## diamond cubic Si, V_Si-S_Si, charge +1, spin 1/2, about Cs symmetry, nucleus: Si with 3 Si at 2.36 to 2.48 Å, 3.66 Å from the atom with the most spin, mean of 2 alike
PBEsol on HSE06 geometries results
remark: the isotropic part lacks core polarization
isotropic ²⁹Si hyperfine coupling a: -41.9 MHz
axial ²⁹Si hyperfine coupling b (A∥ = a + 2b): -2.63 MHz